DFT results

Compound; Space group; Case; Method; Remark; Result
In8N4P2SbAs; P1; -; r²SCAN; -; "electronic DOS in a window of about ±0.4 eV centered on the Fermi energy 0.160 states/eV per atom; energy of mixing ΔE_mix (reference states: In4N2PAs and In4N2PSb, both in space group Cm) 7.907 meV/atom"
Ti2TaGe2; P4/mbm; (100) surface, 13.5 Å film; SCAN+rVV10; doubtful: it includes the strain energy of another functional's geometry; surface energy σ 2.75 J/m²
RhPO5; C2/c; point defect Va_O× (site 1 of 3), 28-atom cell; r²SCAN; -; "electronic DOS in a window of about ±0.4 eV centered on the Fermi energy 0.350 states/eV per atom; spin polarization P close to the Fermi level -40.14 %; total magnetic moment per cell 3.992 μ_B; largest single-site spin moment (m_max) 0.689 μ_B"
AlSCl; P21/m; Si substituting for Al, 1 in 8; B3LYP; -; "theoretical max. energy gap near EF 2.510 eV; theoretical energy gap between occupied and unoccupied states 1.551 eV; total magnetic moment per cell 1 μ_B; largest single-site spin moment (m_max) 0.233 μ_B"
Cu2SnCl6; R3; point defect Cd_Cu (site 2 of 2), 1 in 8; rVV10; doubtful: the moment doesn't fit the electron count, so bands are partly filled on this k-mesh; "total magnetic moment per cell 0.748 μ_B; largest single-site spin moment (m_max) 0.113 μ_B"
CuAu-type CuInS2; -; point defect Ga_In, 1 in 8; LDA; doubtful: it includes the strain energy of another functional's geometry; substitution energy E_sub -0.38 eV
Pt2ZnSi2; C2/m; (110) surface, 4.1 Å film; optB88-vdW; -; workfunction 4.76 eV
MgHfZrAg; P4mm; (110) surface, 4.5 Å film; PBEsol; -; electronic DOS in a window of about ±0.2 eV centered on the Fermi energy 0.757 states/eV per atom
Cu6InO8; I4/mmm; point defect P_O, 1 in 16; r²SCAN; -; electronic DOS in a window of about ±0.4 eV centered on the Fermi energy 0.400 states/eV per atom
Zr2TiPdTe8; Pm; nanosheet, 2 layers; rVV10; -; workfunction 4.88 eV
KPbF2Br; Cmcm; (110) surface, 10.8 Å film; LDA; doubtful: it includes the strain energy of another functional's geometry; surface energy σ 0.31 J/m²
K5Li3O4; P-43m; -; PBEsol+D3(BJ); doubtful: it includes the strain energy of another functional's geometry; formation energy from the elements -1.17 eV atom⁻¹
Sc5RhAu4; P4/mmm; (110) surface, 4.7 Å film; HSE12s; -; electronic DOS in a window of about ±0.2 eV centered on the Fermi energy 0.651 states/eV per atom
Fe5B2Si; I4/mcm; point defect Co_Fe (3-fold site), 1 in 20; HSE06; -; "electronic DOS in a window of about ±0.4 eV centered on the Fermi energy 0.281 states/eV per atom; spin polarization P close to the Fermi level -31.94 %; total magnetic moment per cell 49.34 μ_B; largest single-site spin moment (m_max) 2.877 μ_B"
MgCu2Zn10; P-1; Co substituting for Cu (site 2 of 2), 1 in 4; r²SCAN; -; substitution energy E_sub 0.24 eV
L12 Pt3In; -; point defect Rh_In, 1 in 8; HSE06; -; electronic DOS in a window of about ±0.4 eV centered on the Fermi energy 0.608 states/eV per atom
YScIrNi; F-43m; (110) surface, 11.6 Å film; HISS; -; workfunction 3.55 eV
RhPt4; I4/m; (110) surface, 13.1 Å film; r²SCAN; -; surface energy σ 2.18 J/m²
VPd5; Cmmm; -; PBEsol+SOC; -; theoretical band gap 0.00 eV
SrAuBi2; P4/nmm; -; r2SCAN+SOC; -; electronic DOS in a window of about ±0.2 eV centered on the Fermi energy 0.553 states/eV per atom
BaCuSO; Pmmm; -; SevenNet-0 (machine-learned potential); -; "GH 20.26 GPa; isotropic Young's modulus in the Voigt–Reuss–Hill (VRH) scheme 55.24 GPa; energy of mixing ΔE_mix (reference states: BaCuO2 and BaCuS2, both in space group P4/mmm) 165.6 meV/atom; ν_VRH 0.363; speed of sound (longitudinal, polycrystalline) 4.270 km s⁻¹; transverse elastic wave velocity in the polycrystal 1.979 km s⁻¹"
MnI2O6; P21; point defect N_O (site 6 of 6), 8.33% N; DD-r2SCANH; not the ground state; "theoretical energy gap between occupied and unoccupied states 2.233 eV; total magnetic moment per cell 9 μ_B; largest single-site spin moment (m_max) 4.568 μ_B"
Ga2Al3As2Sb3; R3m; point defect Sn_Al (next to 3 As and 1 Sb), 1 in 12; LDA; -; theoretical energy gap between occupied and unoccupied states 0.000 eV
GaAlBAs3; Cm; -; HSE06; -; "theoretical max. energy gap near EF 1.318 eV; theoretical energy gap between occupied and unoccupied states 1.318 eV"